With r²SCAN, we obtain for LaScB2Te6 in R-3 (remark: doubtful) an effective mass of electrons of 0.79 mₑ.
With r²SCAN, we obtain for Ba2PbSn3O9 in P4/mmm, #123 (ε = +3% along [100], all other strain components zero) an effective mass of electrons of 0.22 mₑ.
Calculations on Cs3Rb5O4 in R3m, #160 with GGA-PBEsol yield an effective mass of electrons of 0.35 mₑ.
With GGA-PBE, we obtain for CsLaZr2O6 in Amm2, #38 (ε = -3% along [010], all other strain components zero) an effective mass of electrons of 0.70 mₑ.
Calculations on GaAl2As3 in Imm2, #44 (P = 4.5 GPa) with GGA-PBEsol (remark: doubtful) yield an effective mass of electrons of 0.31 mₑ.
With LDA, we obtain for LaLuAl2O6 in P-3m1, #164 an effective mass of electrons of 0.40 mₑ.
Calculations on cubic perovskite rubidium triiodoplumbate with AM05 yield an effective mass of electrons of 0.16 mₑ.
Calculations on HgAlGaS4 in P2, #3 (+4.5% [010]/[100] shear strain) with GGA-PBEsol yield an effective mass of electrons of 0.21 mₑ.
With GGA-PBEsol, we obtain for Mg4Zn3O7 in R-3m, #166 (ε = +2.25% along [0001], all other strain components zero) an effective mass of electrons of 0.28 mₑ.
With WC, we obtain for defect chalcopyrite HgGa2Se4 in I-4 (-3% biaxial strain in the (110) plane, other dimensions held) an effective mass of electrons of 0.11 mₑ.
Calculations on ScSbS3 in C2/m, #12 with PBE+D3(BJ) yield an effective mass of electrons of 0.64 mₑ.
With GGA-PBE, we obtain for Bi2FeAlO6 in R3 (+1.6% biaxial strain in the (11-20) plane) (remark: doubtful) an effective mass of electrons of 7.46 mₑ.
With LDA, we obtain for SnGeO2 in Cmc21, #36 an effective mass of electrons of 0.44 mₑ.
With GGA-PBE, we obtain for Sn2Ge2SeTe3 in Cm, #8 (uniaxial strain ε = -1.6% along [001]) an effective mass of electrons of 0.28 mₑ.
Calculations on Ge2SiN4 in Cc, #9 with PBE+D3 yield an effective mass of electrons of 0.30 mₑ.
Calculations on K2NaAlF6 in Fm-3m with PBE+D3 yield an effective mass of electrons of 0.54 mₑ.
With GGA-PBE, we obtain for a freestanding sheet of BiSb3Se3Te3 (biaxially strained in plane by +2.4%) an effective mass of electrons of 0.10 mₑ.
Calculations on CdSn2ZnO4 in P4mm, #99 with LDA yield an effective mass of electrons of 0.46 mₑ.
Calculations on WMo3S8 in Pmm2 (+2.4% biaxial strain in the (010) plane, other dimensions held) with PBE+D3(BJ) yield an effective mass of electrons of 0.61 mₑ.
With GGA-PBEsol, we obtain for Ca3In2P4 in Pnnm, #58 an effective mass of electrons of 0.22 mₑ.
Calculations on CsAu in Pm-3m (-2.25% uniaxial strain along [111], other dimensions held) with LDA yield an effective mass of electrons of 0.18 mₑ.
With r²SCAN+D3(BJ), we obtain for Be4I5Br3 in P1, #1 (P = 0.5 GPa) an effective mass of electrons of 0.86 mₑ.
In experiments on BaTiO3 (P4mm), the electron mass is 6.5 m_e (n-type). With GGA-PBE, we obtain for cubic barium metatitanate an effective mass of electrons of 0.61 mₑ.
Calculations on a sheet of SnSb2S2Te2 (+2% biaxial strain in its plane) with revPBE (remark: doubtful: the gap is so narrow that the bands may be inverted) yield an effective mass of electrons of 0.26 mₑ.
With GGA-PBEsol, we obtain for GaInAl2N4 in P4/mmm, #123 an effective mass of electrons of 0.26 mₑ.
With GGA-PBEsol, we obtain for Cs2SrSnCl6 in P4/mmm, #123 an effective mass of electrons of 0.26 mₑ.
With r²SCAN, we obtain for Na3Li3P2 in P3m1 (remark: doubtful) an effective mass of electrons of 0.43 mₑ.
With SCAN, we obtain for h-boron nitride in P63/mmc, #194 (biaxially strained by +3% in the (0001) plane, cell otherwise fixed) an effective mass of electrons of 0.52 mₑ.
Calculations on Ba4Zr3SnO12 in P4/mmm, #123 (+1% biaxial strain parallel to (001)) with r²SCAN yield an effective mass of electrons of 0.60 mₑ.
With GGA-PBEsol, we obtain for Ba3SnTa2O9 in P63/mmc, #194 (remark: doubtful) an effective mass of electrons of 1.11 mₑ.
Calculations on TaVO5 in P2/m, #10 with GGA-PBE (remark: doubtful) yield an effective mass of electrons of 1.52 mₑ.
Calculations on Cs3RbPt2Cl12 in P-4m2 (+6.75% shear strain between [001] and [100]) with GGA-PBEsol (remark: doubtful) yield an effective mass of electrons of 0.98 mₑ.